Computed values

- NaLa2TlSe3S [C2/m], C2/m order with 50% unlike pairs: HSE06 computed band-gap energy 2.06 eV
- tetragonal PbHg₂ZnTe₄ (lead mercury zinc telluride) [P4̄m2]: MGGAC electron band mass 0.21 m_0